Computed values

Task: estimate the HSE06 at r2SCAN's lattice result for a complex of carbon on the aluminum site and lanthanum on the aluminum site in corundum (Al2O3) (charge 0, C1 symmetry, local vibrational mode: the highest of 3) (remark: its lab check passed, but had no case like this).
Answer: harmonic wavenumber 1345 cm-1

Task: estimate the RPBE at r2SCAN's lattice result for a complex of beryllium on the aluminum site and germanium on the aluminum site in wurtzite AlN (charge +1, C1 symmetry, local vibrational mode: the only one, in a phonon gap) (remark: its lab check passed, but had no case like this).
Answer: harmonic wavenumber 597 cm-1

Task: estimate the PBEsol result for the band of the symmetric C-H stretch of CH3 bonded to N (6 modes per cell) at the reacting site after the step Ti(NMe2)4 → Ti(NMe2)3* + NMe2* on Ru(0001) with 0.25 ML of O in hcp hollows, (2×2) (slab model with a cell area of 1.0 nm²) (remark: such values missed their lab check in r2SCAN+rVV10; the product may have lower forms).
Answer: harmonic wavenumber (intensity-weighted mean) 2851 cm-1

Task: estimate the rev-vdW-DF2 result for the band of the bend of OH bonded to two Hf (the 2nd highest in wavenumber of 5 such; one mode per cell) at the reacting site before the step O-H* + MoO2Cl2 → O-MoO2Cl* + HCl on amorphous HfO2 with 6.7 OH per nm² (1.2 nm² cell) (remark: such values missed their lab check in r2SCAN+rVV10; one small patch, and a learned potential made the glass).
Answer: harmonic wavenumber 771 cm-1